Simulation summary

* CuYOS in #160: WC (remark: doubtful: it includes the strain energy of another functional's geometry) formation energy from the elements -1.94 eV atom⁻¹
* Zr2InC MAX phase in P63/mmc, (11-20) surface, 5.0 Å film: r²SCAN+rVV10 electron work function 3.62 eV
* ScAl₂As₃ in #187: PBEsol density of electronic states g(E) within roughly 0.4 eV on either side of the Fermi level 0.293 states/eV per atom
* NbWS₃Se in #156: GFN1-xTB (tight binding) density of electronic states g(E) within roughly 0.4 eV on either side of the Fermi level 0.528 states/eV per atom